transition-state theory on r2SCAN+rVV10 run on (2×1)-reconstructed Si(100) carrying one Cl on every dimer atom, etch step (*Ge)2SiCl2 + HCl(g) → (*Ge)SiCl3 + *GeH (HCl breaking the Si-Ge back bond; once the site has reacted with 1 Cl2; Ge in place of three of the site's Si neighbours), 1.18 nm² cell (remark: this method missed its lab check on barriers; a lower path may exist; includes the strain of a crowded layer) finished: log10(rate/s⁻¹) per free site, from the gas at 1 Torr and 25 °C = -24.2, log10(rate/s⁻¹) per free site, from the gas at 1 Torr and 250 °C = -12.9, log10(rate/s⁻¹) per free site, from the gas at 1 Torr and 600 °C = -6.7, log10 of the rate coefficient in s⁻¹ for crossing the activation barrier from the adsorbed state, 25 °C = -18.5, log10 of the rate coefficient in s⁻¹ for crossing the activation barrier from the adsorbed state, 250 °C = -6.2
transition-state theory on RPBE//r2SCAN+rVV10 run on amorphous SiO₂ with 4.1 OH/nm², reaction O-SiH(NMe2)2* + H2O → O-SiH(NMe2)(OH)* + HNMe2 (co-reactant's ligand exchange; following O-H* + SiH(NMe2)3 → O-SiH(NMe2)2* + HNMe2; the grafted Si is bonded to one O of the surface), 1.45 nm² cell (remark: r2SCAN+rVV10 missed its lab check on barriers; a higher saddle may lie on the way; one patch of a glass that a learned potential made) finished: log10(rate/s⁻¹) per free site from the gas at 1 Torr, 100 °C = -0.4, log10(rate/s⁻¹) per free site from the gas at 1 Torr, 200 °C = 0.3, log10(rate/s⁻¹) per free site from the gas at 1 Torr, 300 °C = 0.8, log10(rate/s⁻¹) per free site from the gas at 1 Torr, 400 °C = 1.2